DFT results

crystal, symmetry, theory, enthalpy of mixing ΔH_mix from the F-43m end members InP and AlP [meV/atom]
AlInP2, P-4m2, PET-OMAD-S (machine-learned potential), 11.95
Al3InP4, P-43m, PET-OMAD-S (machine-learned potential), 9.761